Computed values

cubic Y2O3 (Ia-3), interstitial O, charge -1, spin 1/2, about C1 symmetry, nucleus: O with 4 Y at 2.24 to 2.34 Å and 1 O at 2.29 Å, 2.29 Å from the atom with the most spin by HSE06 (remark: this charge is never the stable one) => ¹⁷O A-tensor eigenvalue of smallest magnitude -12.7 MHz, ¹⁷O principal hyperfine coupling constant (middle by magnitude) -13.2 MHz, ¹⁷O principal hyperfine coupling constant (largest in magnitude) -141 MHz, core-polarization contribution to the ¹⁷O isotropic hyperfine coupling constant 36.7 MHz
bixbyite In<sub>2</sub>O<sub>3</sub> (No. 206), Zn<sub>In</sub>-V<sub>In</sub> complex, charge -1, spin 1/2, on the In site with 6 O at a mean 2.18 Å and the In site with 6 O at a mean 2.19 Å, about C1 symmetry, nucleus: O with 4 In at 2.16 to 2.26 Å, 3.62 Å from the atom with the most spin by HSE06 => ¹⁷O A-tensor eigenvalue of smallest magnitude -1.92 MHz, ¹⁷O principal hyperfine coupling constant (middle by magnitude) -2.17 MHz, ¹⁷O principal hyperfine coupling constant (largest in magnitude) -10.3 MHz, core-polarization contribution to the ¹⁷O isotropic hyperfine coupling constant 2.05 MHz
α-quartz SiO<sub>2</sub> (No. 154), Cu<sub>i</sub>, charge 0, spin 1/2, about C2 symmetry, nucleus: O with 2 Si at 1.60 to 1.71 Å, 2.5 Å from the atom with the most spin, mean of 2 alike by HSE06 (remark: this charge is never the stable one) => ¹⁷O A-tensor eigenvalue of smallest magnitude -100 MHz, ¹⁷O principal hyperfine coupling constant (middle by magnitude) -101 MHz, ¹⁷O principal hyperfine coupling constant (largest in magnitude) -173 MHz, core-polarization contribution to the ¹⁷O isotropic hyperfine coupling constant 18.5 MHz
ferroelectric orthorhombic HfO<sub>2</sub>, N<sub>O</sub>, charge +2, spin 1/2, on the O site with 3 Hf at a mean 2.10 Å, about C1 symmetry, nucleus: O with 1 N at 1.39 Å and 3 Hf at 2.21 to 2.42 Å, 1.39 Å from the atom with the most spin by HSE06 (remark: the electron may be partly the host's own) => ¹⁷O A-tensor eigenvalue of smallest magnitude 10.1 MHz, ¹⁷O principal hyperfine coupling constant (middle by magnitude) 13.7 MHz, ¹⁷O principal hyperfine coupling constant (largest in magnitude) -61.3 MHz, core-polarization contribution to the ¹⁷O isotropic hyperfine coupling constant 18.1 MHz
wurtzite ZnO (No. 186), V<sub>Zn</sub>, charge +1, spin 3/2, about C3v symmetry, nucleus: O with 3 Zn at 1.91 Å, 3.41 Å from the atom with the most spin by HSE06 => ¹⁷O A-tensor eigenvalue of smallest magnitude -1.19 MHz, ¹⁷O principal hyperfine coupling constant (middle by magnitude) -1.19 MHz, ¹⁷O principal hyperfine coupling constant (largest in magnitude) -18.0 MHz, core-polarization contribution to the ¹⁷O isotropic hyperfine coupling constant 5.69 MHz
α-Al2O3 (R-3c), La on Al's site, charge +2, spin 1, about C1 symmetry, nucleus: O with 3 Al at 1.88 to 2.00 Å and 1 O at 2.12 Å, with the most spin, mean of 2 alike by HSE06 => ¹⁷O A-tensor eigenvalue of smallest magnitude 16.4 MHz, ¹⁷O principal hyperfine coupling constant (middle by magnitude) 16.5 MHz, ¹⁷O principal hyperfine coupling constant (largest in magnitude) -119 MHz, core-polarization contribution to the ¹⁷O isotropic hyperfine coupling constant 38.0 MHz
rock-salt MgO, V<sub>Mg</sub>, charge -1, spin 1/2, about C4v symmetry, nucleus: O with 5 Mg at 2.14 to 2.22 Å, with the most spin by HSE06 (remark: HSE06, which gave the structure, may spread the hole too far) => ¹⁷O A-tensor eigenvalue of smallest magnitude 66.5 MHz, ¹⁷O principal hyperfine coupling constant (middle by magnitude) 66.5 MHz, ¹⁷O principal hyperfine coupling constant (largest in magnitude) -275 MHz, core-polarization contribution to the ¹⁷O isotropic hyperfine coupling constant 95.7 MHz
InGaZnO<sub>4</sub> (No. 10), W<sub>In</sub>-V<sub>Zn</sub> complex, Ga and Zn ordered in rows, charge +2, spin 1/2, on the In site with 6 O at a mean 2.19 Å, about C1 symmetry, nucleus: O with 1 Ga at 1.87 Å and 1 Zn at 2.00 Å, with the most spin by HSE06 (remark: not fully relaxed) => ¹⁷O A-tensor eigenvalue of smallest magnitude 82.4 MHz, ¹⁷O principal hyperfine coupling constant (middle by magnitude) 83.8 MHz, ¹⁷O principal hyperfine coupling constant (largest in magnitude) -302 MHz, core-polarization contribution to the ¹⁷O isotropic hyperfine coupling constant 110 MHz
monoclinic ZrO<sub>2</sub> (No. 14), Fe<sub>Zr</sub>, charge +2, spin 3, about C1 symmetry, nucleus: O with 1 Fe at 1.94 Å and 3 Zr at 2.26 to 2.73 Å, 1.94 Å from the atom with the most spin by HSE06 => ¹⁷O A-tensor eigenvalue of smallest magnitude -1.47 MHz, ¹⁷O principal hyperfine coupling constant (middle by magnitude) -5.69 MHz, ¹⁷O principal hyperfine coupling constant (largest in magnitude) -13.5 MHz, core-polarization contribution to the ¹⁷O isotropic hyperfine coupling constant 3.42 MHz
anatase TiO<sub>2</sub> (No. 141), Cu<sub>Ti</sub>, charge 0, spin 3/2, about C2v symmetry, nucleus: O with 2 Ti at 1.88 to 1.96 Å and 1 Cu at 1.96 Å, 1.96 Å from the atom with the most spin, mean of 2 alike by HSE06 (remark: a lower, rearranged state exists) => ¹⁷O A-tensor eigenvalue of smallest magnitude -16.5 MHz, ¹⁷O principal hyperfine coupling constant (middle by magnitude) -16.5 MHz, ¹⁷O principal hyperfine coupling constant (largest in magnitude) -38.3 MHz, core-polarization contribution to the ¹⁷O isotropic hyperfine coupling constant 5.98 MHz
sinoite (Si<sub>2</sub>N<sub>2</sub>O), F<sub>O</sub>-V<sub>Si</sub> complex, charge -1, spin 1, about C1 symmetry, nucleus: O with 2 Si at 1.62 to 1.63 Å, 5.27 Å from the atom with the most spin by HSE06 => ¹⁷O A-tensor eigenvalue of smallest magnitude -0.61 MHz, ¹⁷O principal hyperfine coupling constant (middle by magnitude) -0.71 MHz, ¹⁷O principal hyperfine coupling constant (largest in magnitude) -4.15 MHz, core-polarization contribution to the ¹⁷O isotropic hyperfine coupling constant 0.77 MHz
HfSiO4 (I41/amd), N on O's site next to a vacancy of O, charge 0, spin 1/2, about Cs symmetry, nucleus: O with 1 Si at 1.64 Å and 2 Hf at 2.11 to 2.24 Å, 1.64 Å from the atom with the most spin, mean of 2 alike by HSE06 (remark: this charge is never the stable one) => ¹⁷O A-tensor eigenvalue of smallest magnitude -18.1 MHz, ¹⁷O principal hyperfine coupling constant (middle by magnitude) -18.5 MHz, ¹⁷O principal hyperfine coupling constant (largest in magnitude) -38.9 MHz, core-polarization contribution to the ¹⁷O isotropic hyperfine coupling constant 5.18 MHz
ordered Hf<sub>0.5</sub>Zr<sub>0.5</sub>O<sub>2</sub> (No. 7), C<sub>O</sub>-V<sub>O</sub> complex, polar orthorhombic phase, Hf and Zr in alternate (001) planes, charge +1, spin 1/2, on the O site with 2 Hf and 2 Zr at a mean 2.19 Å and the O site with 2 Hf and 2 Zr at a mean 2.19 Å, about C1 symmetry, nucleus: O with 2 Hf at 2.06 to 2.12 Å and 1 Zr at 2.11 Å, 2.83 Å from the atom with the most spin by HSE06 (remark: this charge is never the stable one) => ¹⁷O A-tensor eigenvalue of smallest magnitude -3.89 MHz, ¹⁷O principal hyperfine coupling constant (middle by magnitude) -4.01 MHz, ¹⁷O principal hyperfine coupling constant (largest in magnitude) -16.9 MHz, core-polarization contribution to the ¹⁷O isotropic hyperfine coupling constant 3.34 MHz
monoclinic Ga<sub>2</sub>O<sub>3</sub>, Fe<sub>Ga</sub>, charge 0, spin 5/2, on the Ga site with 6 O at a mean 2.00 Å, about Cs symmetry, nucleus: O with 3 Ga at 1.86 to 2.07 Å and 1 Fe at 2.05 Å, 2.05 Å from the atom with the most spin by HSE06 => ¹⁷O A-tensor eigenvalue of smallest magnitude -6.95 MHz, ¹⁷O principal hyperfine coupling constant (middle by magnitude) -7.13 MHz, ¹⁷O principal hyperfine coupling constant (largest in magnitude) -15.8 MHz, core-polarization contribution to the ¹⁷O isotropic hyperfine coupling constant 2.28 MHz
4H-SiC, B<sub>Si</sub>-O<sub>C</sub> complex, 4H polytype, charge 0, spin 1/2, on the hexagonal site of C and the quasi-cubic site of Si, about Cs symmetry, nucleus: O with 3 Si at 1.83 to 1.85 Å, part of the defect, 2.79 Å from the atom with the most spin by HSE06 => ¹⁷O A-tensor eigenvalue of smallest magnitude -91.2 MHz, ¹⁷O principal hyperfine coupling constant (middle by magnitude) -91.8 MHz, ¹⁷O principal hyperfine coupling constant (largest in magnitude) -95.3 MHz, core-polarization contribution to the ¹⁷O isotropic hyperfine coupling constant -1.28 MHz
rutile GeO<sub>2</sub>, N<sub>O</sub>-V<sub>O</sub> complex, charge +2, spin 1/2, about C2v symmetry, nucleus: O with 3 Ge at 1.87 to 1.93 Å, 2.77 Å from the atom with the most spin, mean of 4 alike by HSE06 => ¹⁷O A-tensor eigenvalue of smallest magnitude 0.95 MHz, ¹⁷O principal hyperfine coupling constant (middle by magnitude) 1.21 MHz, ¹⁷O principal hyperfine coupling constant (largest in magnitude) -4.14 MHz, core-polarization contribution to the ¹⁷O isotropic hyperfine coupling constant 1.04 MHz
rutile SnO<sub>2</sub> (No. 136), N<sub>O</sub>-H<sub>i</sub> complex, charge +1, spin 1/2, about Cs symmetry, nucleus: O with 3 Sn at 2.06 to 2.07 Å, 2.93 Å from the atom with the most spin, mean of 2 alike by HSE06 (remark: a lower, rearranged state exists) => ¹⁷O A-tensor eigenvalue of smallest magnitude 1.13 MHz, ¹⁷O principal hyperfine coupling constant (middle by magnitude) 1.46 MHz, ¹⁷O principal hyperfine coupling constant (largest in magnitude) -3.54 MHz, core-polarization contribution to the ¹⁷O isotropic hyperfine coupling constant 0.93 MHz